First-principles data

[Boltzmann equation in r2SCAN+rVV10] SmOAt in #129, temperature: 300: average lattice thermal conductivity at room temperature from the Boltzmann transport equation with r2SCAN = 4.85 W/m-K, lattice thermal conductivity along the least conductive direction at room temperature (BTE, r2SCAN) = 0.86 W/m-K, r2SCAN+rVV10 anisotropy ratio (max/min) of the lattice thermal conductivity at room temperature = 7.9, average frequency-normalised phonon broadening at room temperature from r2SCAN including dispersion interactions = 1.4 %, relative coherence contribution to the lattice thermal conductivity at room temperature (BTE, r2SCAN) = 1 %
[a calculation of effective masses (r2SCAN on HSE06's structure, without spin-orbit coupling)] NaSbS2 in #91: minimum eigenvalue of the hole effective-mass tensor = 0.70 m0, effective hole mass mh* along the direction of largest mass = 1.06 m0, separation ΔE between the top valence band and the next lower band at the hole band edge = 0.01 eV, minimum interband spacing to the next-higher band over near-edge electron states = 0.48 eV, minimum energy spacing between the highest and second-highest valence bands near the band edge = 0.00 eV, mean m* of the heavier charge carrier (r²SCAN) = 0.79 m0
[HSE06] LiTa(BO3)2 in #148: mean atomic volume = 10.0 A^3/atom
[Boltzmann equation in r2SCAN] SrPtRh2O6 in #15: average lattice thermal conductivity at room temperature from the Boltzmann transport equation with r2SCAN = 16.67 W/m-K